Simulation summary

| Compound | System | Method | Remark | Activation energy from the adsorbed state [eV] | Energy of the transition state with respect to the separated reactants [eV] |
|---|---|---|---|---|---|
| Cu (111), bare | reaction pyridine → C5H4N* + H* (by C-H scission), 0.88 nm² cell | optB88-vdW//r2SCAN+rVV10 | r2SCAN+rVV10 missed its lab check on barriers | 1.27 | 0.43 |